According to DFT (r2SCAN), RbNiH (space group Cmcm) (remark: doubtful: the cells may be in different spin or electronic states, so their differences needn't come from the stated change) has a near-Fermi-level density of states (DOS, window half-width ≈ 0.2 eV) of 0.244 states/eV per atom.